DFT results

r²SCAN predicts that the (101) surface of SrAg2Si2 in I4/mmm (ending in Ag over Si and, on the other side, ending in Sr over Ag) has a mean surface energy γ of 1.07 J/m² and an azimuthally averaged mean surface stress (tensile > 0) of 0.4 N/m.
r²SCAN gives the (001) face of Mg3 N4 W1 in Pmn2₁, #31 (top layer 3 N, then Mg₃W and, on the other side, top layer N, then Mg₃W) a mean surface energy γ of 1.81 J/m² and an azimuthally averaged mean surface stress (tensile > 0) of -1.1 N/m.
r²SCAN predicts that the (111) surface of Pd2TiIn in Fm-3m (ending in half a plane of Pd over Ti and, on the other side, ending in half a plane of Pd over In) has a mean surface energy γ of 1.61 J/m² and an azimuthally averaged mean surface stress (tensile > 0) of 1.9 N/m.
r²SCAN predicts that the (103) face of Ge2 Mn1 Ru1 Y1 in I4̄m2, #119 (top layer Mn, then Ge and, on the other side, top layer Ru, then Ge) has a mean surface energy γ of 1.36 J/m² and an azimuthally averaged mean surface stress (tensile > 0) of 0.3 N/m.
r²SCAN predicts that the (011) face of Mn1 Ru4 Ta3 in Pmmm, #47 (top layer half a layer of MnRu, then TaRu) has a mean surface energy γ of 2.73 J/m² and an azimuthally averaged mean surface stress (tensile > 0) of 2.7 N/m.
r²SCAN predicts that the (10-10) surface of Y10NiAl3 in P63/mmc (ending in 2 Y over Y and, on the other side, ending in Y over 2 Al) has a mean surface energy γ of 1.13 J/m² and an azimuthally averaged mean surface stress (tensile > 0) of 1.3 N/m.
r²SCAN gives the (103) face of Ba1 Ga1 Ge1 Rh2 in I4mm, #107 (top layer Rh, then Ge and, on the other side, top layer Rh, then Ga) a mean surface energy γ of 1.07 J/m² and an azimuthally averaged mean surface stress (tensile > 0) of 0.1 N/m.
r²SCAN predicts that the (101̄0) face of Mn1 S14 Si2 Y6 in P3, #143 (top layer half a layer of Mn, then S) has a mean surface energy γ of 0.75 J/m² and an azimuthally averaged mean surface stress (tensile > 0) of 0.2 N/m.